the gas-phase dissociative electron attachment e⁻ + O3 → O2⁻ + O, parent molecule: ozone by r2SCAN-D4//ωB97X-D3(BJ) (remark: not checked against measurements) → thermochemical threshold energy at 0 K 0.67 eV
Si(NH3) + F⁺ + 2e⁻ channel in the electron ionization of gas-phase SiF(NH3) by r2SCAN-D4//ωB97X-D3(BJ) (remark: not checked against measurements) → thermochemical threshold energy at 0 K 23.36 eV
gas-phase electron-impact dissociative ionization SeS + e⁻ → Se⁺ + S + 2e⁻ by B2GP-PLYP-D3(BJ)//ωB97X-D3(BJ) (remark: not checked against measurements) → thermochemical threshold energy at 0 K 13.40 eV
Rh⁺ + PH3 + 2e⁻ product channel in the electron ionization of gas-phase Rh(PH3) by ωB97M-V//ωB97X-D3(BJ) (remark: not checked against measurements; an atom's spin-orbit lowering may be too small) → thermochemical threshold energy at 0 K 9.01 eV
gas-phase electron-impact dissociative ionization e + MoFCl → MoCl⁺ + F + 2e by PBE0-D3(BJ)//ωB97X-D3(BJ) (remark: not checked against measurements) → thermochemical threshold energy at 0 K 13.10 eV
gas-phase ion-pair formation e⁻ + AlMePh → AlMe⁺ + Ph⁻ + e⁻ by CCSD(T)//ωB97X-D3(BJ) (remark: not checked against measurements) → thermochemical threshold energy at 0 K 9.05 eV
gas-phase ion-pair formation e⁻ + SiMeEt → SiMe⁺ + C2H5⁻ + e⁻ by r2SCAN-D4//ωB97X-D3(BJ) (remark: not checked against measurements) → thermochemical threshold energy at 0 K 10.32 eV
gas-phase dissociative electron attachment e⁻ + GeF4(NMe3) → GeF4⁻ + NMe3 by B2GP-PLYP-D3(BJ)//ωB97X-D3(BJ) (remark: not checked against measurements) → thermochemical threshold energy at 0 K -0.36 eV
dissociative attachment of a free electron to Ge(O)H2 (gas phase, products Ge(O)H⁻ and H) by r2SCAN-D4//ωB97X-D3(BJ) (remark: not checked against measurements) → thermochemical threshold energy at 0 K 0.73 eV
the gas-phase dissociative electron attachment e⁻ + HfCl4(PMe3) → HfCl4⁻ + PMe3 by ωB97M-V//ωB97X-D3(BJ) (remark: not checked against measurements) → thermochemical threshold energy at 0 K -0.13 eV
the gas-phase dissociative ionization e⁻ + InMe2(OH2) → InMe2⁺ + H2O + 2 e⁻ by CCSD(T)//ωB97X-D3(BJ) (remark: not checked against measurements) → thermochemical threshold energy at 0 K 6.14 eV
the gas-phase ion-pair formation e⁻ + SiMe3(NEt2) → SiMe2(NEt2)⁺ + CH3⁻ + e⁻ by ωB97M-V//ωB97X-D3(BJ) (remark: not checked against measurements) → thermochemical threshold energy at 0 K 9.09 eV
gas-phase dissociative ionization e⁻ + SiCl2(SMe) → SiCl(SMe) + Cl⁺ + 2 e⁻ by ωB97M-V//ωB97X-D3(BJ) (remark: not checked against measurements) → thermochemical threshold energy at 0 K 15.71 eV
gas-phase ion-pair dissociation e⁻ + SnH3(CF3) → SnH2(CF3)⁺ + H⁻ + e⁻ by ωB97M-V//ωB97X-D3(BJ) (remark: not checked against measurements) → thermochemical threshold energy at 0 K 10.45 eV
the gas-phase dissociative ionization e⁻ + SiH2(C2H4) → SiH(C2H4) + H⁺ + 2 e⁻ by CCSD(T)//ωB97X-D3(BJ) (remark: not checked against measurements) → thermochemical threshold energy at 0 K 17.50 eV
gas-phase electron-impact dissociative ionization e + PF2Cl → PF2⁺ + Cl + 2e by B2GP-PLYP-D3(BJ)//ωB97X-D3(BJ) (remark: not checked against measurements) → thermochemical threshold energy at 0 K 12.45 eV
CF3CFCN + F⁺ + 2e⁻ channel in the electron ionization of gas-phase C2F5CN, parent molecule: pentafluoropropionitrile by r2SCAN-D4//ωB97X-D3(BJ) → thermochemical threshold energy at 0 K 21.82 eV
gas-phase dissociative ionization e⁻ + SnH3(tBu) → SnH2(tBu)⁺ + H + 2 e⁻ by CCSD(T)//ωB97X-D3(BJ) (remark: not checked against measurements) → thermochemical threshold energy at 0 K 10.09 eV
the gas-phase dissociative ionization e⁻ + SiH(NsBu2) → Si(NsBu2)⁺ + H + 2 e⁻ by r2SCAN-D4//ωB97X-D3(BJ) (remark: not checked against measurements) → thermochemical threshold energy at 0 K 8.97 eV
gas-phase dissociative electron attachment e⁻ + IrCp(CO)(OH2) → IrCp(CO)⁻ + H2O by r2SCAN-D4//ωB97X-D3(BJ) (remark: not checked against measurements) → thermochemical threshold energy at 0 K -0.85 eV
gas-phase dissociative ionization e⁻ + W(tBu)F5 → WF5 + tBu⁺ + 2 e⁻ by PBE0-D3(BJ)//ωB97X-D3(BJ) (remark: not checked against measurements) → thermochemical threshold energy at 0 K 8.40 eV
gas-phase electron-impact dissociative ionization ZrO(OH)2 + e⁻ → OH⁺ + ZrO(OH) + 2e⁻ by PBE0-D3(BJ)//ωB97X-D3(BJ) (remark: not checked against measurements) → thermochemical threshold energy at 0 K 18.04 eV
gas-phase ion-pair formation e⁻ + CuF(dmap) → CuF⁻ + dmap⁺ (rearranged) + e⁻, dmap: 1-dimethylamino-2-propoxo by r2SCAN-D4//ωB97X-D3(BJ) (remark: not checked against measurements) → thermochemical threshold energy at 0 K 7.22 eV
the gas-phase ion-pair formation e⁻ + ZrCl(OMe)3 → ZrCl(OMe)2⁺ + OCH3⁻ + e⁻ by PBE0-D3(BJ)//ωB97X-D3(BJ) (remark: not checked against measurements) → thermochemical threshold energy at 0 K 9.78 eV
gas-phase EI fragmentation CF3CF=CH2 + e⁻ → [F]⁺ + CH2CFCF2 + 2e⁻, parent molecule: 2,3,3,3-tetrafluoropropene by CCSD(T)//ωB97X-D3(BJ) → thermochemical threshold energy at 0 K 22.39 eV
gas-phase dissociative electron attachment e⁻ + SnCl3(NEtMe) → SnCl3⁻ + NEtMe by B2GP-PLYP-D3(BJ)//ωB97X-D3(BJ) (remark: not checked against measurements) → thermochemical threshold energy at 0 K -1.58 eV
gas-phase ion-pair formation e⁻ + MoCp2(OMe) → MoCp2⁺ + OCH3⁻ + e⁻ by ωB97M-V//ωB97X-D3(BJ) (remark: not checked against measurements) → thermochemical threshold energy at 0 K 7.04 eV
gas-phase dissociative electron attachment e⁻ + Ru(NMe2) → Ru + NMe2⁻ by CCSD(T)//ωB97X-D3(BJ) (remark: not checked against measurements; an atom's spin-orbit lowering may be too small) → thermochemical threshold energy at 0 K 1.79 eV
the gas-phase dissociative electron attachment e⁻ + SnMe3(OAc) → SnMe2(OAc) + CH3⁻ by ωB97M-V//ωB97X-D3(BJ) (remark: not checked against measurements) → thermochemical threshold energy at 0 K 2.93 eV
gas-phase ion-pair formation e⁻ + TiCpH2 → TiH2⁺ (rearranged) + Cp⁻ + e⁻ by CCSD(T)//ωB97X-D3(BJ) (remark: not checked against measurements) → thermochemical threshold energy at 0 K 9.73 eV
the gas-phase dissociative electron attachment e⁻ + InMe(dmae) → InMe⁻ + dmae, dmae: 2-dimethylaminoethoxo by ωB97M-V//ωB97X-D3(BJ) (remark: not checked against measurements) → thermochemical threshold energy at 0 K 2.28 eV
the gas-phase dissociative ionization e⁻ + pyridazine → C4H3N2 (SMILES [c]1ccnnc1) + H⁺ + 2 e⁻ by ωB97M-V//ωB97X-D3(BJ) → thermochemical threshold energy at 0 K 18.27 eV